Q: What does GGA-PBEsol give for the (11-20) surface of PtNiTe2 (R3m, no. 160) (7.8-Å-thick slab)?
A: The mean distance to the nearest neighbour is 2.515 Å, the distance between the film's outermost nuclei is 6.258 Å and the shortest distance between two atoms is 2.465 Å.

Task: estimate the GGA-PBEsol result for the (110) surface of LiRuIn2 (Fm-3m) (11.4 Å film).
Answer: mean distance to the nearest neighbour 2.737 Å, distance between the film's outermost nuclei 9.353 Å and shortest distance between two atoms 2.664 Å

Q: What does GGA-PBEsol give for the (0001) surface of beta-silicon nitride (4.4-Å-thick slab)?
A: The mean distance to the nearest neighbour is 1.671 Å, the distance between the film's outermost nuclei is 3.618 Å and the shortest distance between two atoms is 1.614 Å.

Q: What does GGA-PBEsol give for a slab cut parallel to the (010) plane of ordered Cs0.5Rb0.5 (thickness ≈ 13 Å, indices referred to the ordered cell, K substituted for the outermost Cs)?
A: The mean distance to the nearest neighbour is 4.829 Å, the height between the outermost atoms is 8.212 Å and the distance from a replaced site to the nearest atom of the rest of the film is 4.736 Å.

Q: What does GGA-PBE give for the (010) surface of TaWMo (Fmm2) (4.6 Å film)?
A: The mean distance to the nearest neighbour is 2.621 Å, the distance between the film's outermost nuclei is 2.337 Å and the shortest distance between two atoms is 2.550 Å.

Task: estimate the LDA result for the (11-20) surface of NiCo2Ge2 (P3m1, no. 156) (3.8-Å-thick slab).
Answer: mean distance to the nearest neighbour 2.330 Å, distance between the film's outermost nuclei 2.221 Å and shortest distance between two atoms 2.308 Å

Q: What does PBE+D3(BJ) give for an atomically thin sheet of MoAsF (R3m, no. 160) (layer count 2)?
A: The mean distance to the nearest neighbour is 2.312 Å, the height between the outermost atoms is 9.253 Å and the mean spacing of the layers is 6.074 Å.

Task: estimate the GGA-PBE result for the (11-20) surface of ScGaN2 (P3m1) (6.8 Å film).
Answer: mean distance to the nearest neighbour 1.945 Å, distance between the film's outermost nuclei 5.261 Å and shortest distance between two atoms 1.875 Å

Q: What does PBE+D3(BJ) give for an atomically thin sheet of 4H-tin disulfide (P6_3mc, no. 186) (layer count 4)?
A: The mean distance to the nearest neighbour is 2.583 Å, the height between the outermost atoms is 20.50 Å and the mean spacing of the layers is 5.846 Å.

Task: estimate the GGA-PBEsol result for a (001) film of KCl (about 12 Å thick, with Na for the outermost K).
Answer: mean distance to the nearest neighbour 2.883 Å, height between the outermost atoms 9.086 Å and distance from a replaced site to the nearest atom of the rest of the film 2.768 Å

Task: estimate the GGA-PBEsol result for the (100) surface of Co2ZrSi2 (I4/mmm, no. 139) (9.3-Å-thick slab).
Answer: mean distance to the nearest neighbour 2.335 Å, distance between the film's outermost nuclei 7.724 Å and shortest distance between two atoms 2.190 Å

Q: What does GGA-PBEsol give for a slab cut parallel to the (001) plane of indium (approximately 7 Å thick, with Fe on the outermost In sites)?
A: The mean distance to the nearest neighbour is 2.614 Å, the height between the outermost atoms is 3.621 Å and the distance from a replaced site to the nearest atom of the rest of the film is 2.614 Å.

Task: estimate the GGA-PBEsol result for a slab cut parallel to the (110) plane of AgSc (approximately 7 Å thick, with Mg on the outermost Sc sites).
Answer: mean distance to the nearest neighbour 2.819 Å, height between the outermost atoms 4.510 Å and distance from a replaced site to the nearest atom of the rest of the film 2.820 Å

Q: What does GGA-PBEsol give for the (110) surface of nickel (14.7-Å-thick slab)?
A: The mean distance to the nearest neighbour is 2.410 Å, the distance between the film's outermost nuclei is 13.30 Å and the shortest distance between two atoms is 2.364 Å.

Task: estimate the PBE+D3(BJ) result for an atomically thin sheet of ordered HfSe0.75S1.25 (Cm, no. 8) (thickness 1 layer).
Answer: mean distance to the nearest neighbour 2.571 Å, height between the outermost atoms 3.251 Å, lattice constant a 7.332 Å and lattice constant b 12.69 Å

Task: estimate the GGA-PBE result for the (10-10) surface of ZrTaC2 (R-3m, no. 166) (3.7-Å-thick slab).
Answer: mean distance to the nearest neighbour 2.134 Å, distance between the film's outermost nuclei 2.442 Å and shortest distance between two atoms 2.068 Å